DFT results

When TiGeF6 in R3 is calculated with r2SCAN+rVV10, the hole self-trapping energy is 1.82 eV and the depth of the self-trapped hole's level is 3.29 eV.
We ran HSE on PrHfO3F in Fd-3m (remark: 4f levels left out) and found that its calculated band gap is 5.57 eV.
When triclinic Bi5AlTiSi5O21 in P1, No. 1 (spin-paired calculation) is calculated with B3LYP, the calculated least direct gap is 4.54 eV and the density is 5.82 g/cm³.
When monoclinic IrMo17S36 in Cm, No. 8 is calculated with HSE06+D3 (remark: the magnetic order is undecided), the largest atomic moment is 0.20 μB and the magnetisation is 0.01 T.
When trigonal TmCu3I3Cl3 in P-31m, No. 162 is calculated with r²SCAN, the bulk modulus is 13 GPa.
We ran r²SCAN on tetragonal FePt8 in I4/mmm, No. 139 and found that its net moment is 0.66 μB/atom.
When cubic SrB3C3 in Pm-3n, No. 223 is calculated with r²SCAN, the volume is 8.3 Å³/atom.
We ran the study of doping limits (r2SCAN+rVV10, against HSE06's band edges) on trigonal HfZr2Se6 in P-3m1, No. 164 and found that its n-type doping limit below the conduction-band bottom is -1.78 eV.